First-principles data

Within r2SCAN on HSE06 geometries, a defect pair of a N self-interstitial and a N self-interstitial in wurtzite AlN (charge -1, spin 1/2, about C1 symmetry, nucleus: N with 4 Al at 1.84 to 2.00 Å, 2.32 Å from the atom with the most spin) (remark: in a test radical the isotropic part was over 25% off the all-electron value) is found to have an isotropic ¹⁴N hyperfine coupling a of 28.3 MHz and an axial ¹⁴N hyperfine coupling b (A∥ = a + 2b) of 5.50 MHz.